| crystal | symmetry | case | theory | remark | result |
|---|---|---|---|---|---|
| Sc5IrPt4 | P4/mmm | (110) surface, 9.3 Å film | HSE06 | - | density of states within about 0.2 eV of the Fermi energy 0.349 states/eV per atom |
| Si4C | R-3m | - | r2SCAN | - | density of states within about 0.2 eV of the Fermi energy 0.110 states/eV per atom |
| TaRuGe | P-6m2 | (11-20) facet, 10.6 Å film | HSE06 | - | density of states within about 0.2 eV of the Fermi energy 0.448 states/eV per atom |
| V8Ru | I4/mmm | (101) facet, 5.6 Å film | PBEsol | - | density of states within about 0.2 eV of the Fermi energy 1.377 states/eV per atom |
| Ba2AuSi | R3m | (11-20) facet, 6.7 Å film | PBEsol | - | density of states within about 0.2 eV of the Fermi energy 0.675 states/eV per atom |
| Zr2Ni2GeSb | I-42d | (110) facet, 8.4 Å film | HSE06 | - | density of states within about 0.2 eV of the Fermi energy 0.392 states/eV per atom |
| Ti4CuGaN2 | P-6m2 | (11-20) facet, 7.4 Å film | PBEsol | - | density of states within about 0.2 eV of the Fermi energy 0.654 states/eV per atom |
| FeCo3Ni8 | P-31m | (10-10) surface, 3.7 Å film | HSE06 | doubtful: the cells may be in different spin or electronic states, so their differences needn't come from the stated change | density of states within about 0.2 eV of the Fermi energy 0.219 states/eV per atom; spin polarization P close to the Fermi level 9.68 %; highest spin moment of any atom 3.316 μ_B |
| Sc3Sb2Te | - | (010) slab, about 12 Å thick ({110} on the underlying cubic axes), with As for the outermost Sb | SOGGA | - | density of states within about 0.2 eV of the Fermi energy 0.745 states/eV per atom |
| PtNiZn3 | C2/c | - | r2SCAN | - | density of states within about 0.2 eV of the Fermi energy 0.283 states/eV per atom |
| IrCo3Ni2 | P3m1 | - | PBEsol+SOC | - | density of states within about 0.2 eV of the Fermi energy 1.239 states/eV per atom; highest spin moment of any atom 1.705 μ_B; magnitude of the largest atomic orbital magnetic moment 0.090 μ_B |
| Mo2RuNi | - | (100) slab, about 8 Å thick ({110} on the underlying tetragonal axes), with Cu for the outermost Ni | r2SCAN | - | density of states within about 0.2 eV of the Fermi energy 0.858 states/eV per atom |
| PdZrAs2 | P4/nmm | (100) facet, 9.7 Å film | optB88-vdW | - | density of states within about 0.2 eV of the Fermi energy 0.597 states/eV per atom |
| Sc2SbTe | P4/mmm | (110) surface, 5.8 Å film | PBEsol | - | density of states within about 0.2 eV of the Fermi energy 0.638 states/eV per atom |
| Sr2Ir | Fm-3m | (110) facet, 7.6 Å film | HSE06 | - | density of states within about 0.2 eV of the Fermi energy 0.637 states/eV per atom |
| RhCoNiAl3 | P4mm | (110) facet, 4.1 Å film | PBEsol | - | density of states within about 0.2 eV of the Fermi energy 0.777 states/eV per atom; highest spin moment of any atom 0.000 μ_B |
| RhNiAl2 | Fm-3m | (110) facet, 16.6 Å film | HSE03+SOC | - | density of states within about 0.2 eV of the Fermi energy 0.436 states/eV per atom |
| CoPd2 | I4/mmm | - | SOGGA | - | density of states within about 0.2 eV of the Fermi energy 1.003 states/eV per atom; mean carrier speed at the Fermi energy 3.678 10⁵ m/s; spin polarization P close to the Fermi level -67.06 %; highest spin moment of any atom 2.047 μ_B |
| Rh2AgSi | P4/mmm | (110) facet, 4.0 Å film | r2SCAN+SOC | - | density of states within about 0.2 eV of the Fermi energy 0.857 states/eV per atom |
| V7Mo2 | C2/m | - | r2SCAN | - | density of states within about 0.2 eV of the Fermi energy 1.305 states/eV per atom |
| Sc2ZrCoCu2Al3 | Amm2 | - | HISS | - | density of states within about 0.2 eV of the Fermi energy 0.639 states/eV per atom |
| ScMoC2 | - | (11-20) slab, about 8 Å thick (on the ordered crystal's own axes) | r2SCAN | - | density of states within about 0.2 eV of the Fermi energy 0.547 states/eV per atom |
| TiSiNbGe3 | C2 | (100) facet, 6.4 Å film | r2SCAN | - | density of states within about 0.2 eV of the Fermi energy 0.502 states/eV per atom |
| TaCoNi2 | I-4m2 | - | MS-PBEl | - | density of states within about 0.2 eV of the Fermi energy 0.796 states/eV per atom; mean carrier speed at the Fermi energy 2.665 10⁵ m/s |